Simulation summary

DFT (r2SCAN) predicts that the (010) surface of NbGaSi in Cmcm has a surface energy σ of 1.8 J m-2.

DFT (r2SCAN) predicts that the Pd9Si2 (010) surface in Pnma has a surface energy σ of 1.5 J m-2.

RPBE predicts that the PrPd3S4 (211) surface in Pm-3n has a surface energy σ of 0.5 J m-2.

DFT (r2SCAN) predicts that the Mg2TaN3 (131) surface in C2/m has a surface energy σ of 1.3 J m-2.

DFT (r2SCAN) predicts that the Nb2ReMn3 (21-30) surface in P63/mmc has a surface energy σ of 2.6 J m-2.

DFT (r2SCAN) gives the Sc4Ni3Rh (001) surface in Pmmm (spin polarisation off) a surface energy σ of 1.5 J m-2.

DFT (r2SCAN) gives the GaRuO4 (100) surface in I41md a surface energy σ of 1.0 J m-2.

DFT (r2SCAN) gives the ScSbO3 (112) surface in Pmmn (remark: perhaps lowered by a distortion) a surface energy σ of 0.1 J m-2.

DFT (PBEsol) predicts that the A15 Mo3Ir (310) surface has a surface energy σ of 3.2 J m-2.

DFT (PBEsol) gives the Zr6FeAl2 (11-21) surface in P-62m (spin polarisation off) a surface energy σ of 1.8 J m-2.

r2SCAN+rVV10 gives the C4P2F12 (111) surface in P21/c a surface energy σ of 0.1 J m-2.

DFT (r2SCAN) predicts that the HfCo2Al5 (116) surface in I4/mmm has a surface energy σ of 1.9 J m-2.